We ran DFT (r2SCAN) on an In atom (with a share of the trapped electrons; neighbours O at 2.08, 2.12, 2.22 and 2.33 Å; nearest metal In at 2.79 Å; 2.96 Å from the defect) at interstitial H (charge -1; as a hydroxyl; nearest metals Zn at 2.4 Å, Zn at 2.5 Å, Zn at 2.6 Å, Zn at 2.6 Å and Zn at 2.7 Å) in a-In-Zn-O (cation ratio In:Zn = 1:3) (remark: such values missed their lab check, which had only other elements; a learned potential made the glass; it may ionize in a larger cell; metals trap two of the electrons, and in HSE06 such forms are almost never as stable as charge +1) and found that its ¹¹⁵In nuclear quadrupole coupling constant (C_Q) is 183 MHz and its electric-field-gradient (EFG) asymmetry η is 0.58.